Simulation summary

Compound; System; Theory; Remark; Harmonic frequency [cm-1]
α-cristobalite SiO2(101) with 4.9 single silanols per nm²; "band of the antisymmetric Ti-Cl stretch of Cl bonded to Ti (mixed with the bend of OH bonded to Hf and Ti; Hf-O stretch of OH bonded to Hf and Ti; the higher in wavenumber of 2 such; one mode per cell) at the reacting site after the step Hf-O-H* + TiCl4 → Hf-O-TiCl3* + HCl (earlier: HfCl4 binds at O-H and loses Cl as HCl, then H2O replaces the grafted group's Cl with OH, releasing HCl (three times)), 1.6 nm² cell"; r2SCAN+rVV10; "such values missed their lab check in r2SCAN+rVV10; the product may have lower forms"; 498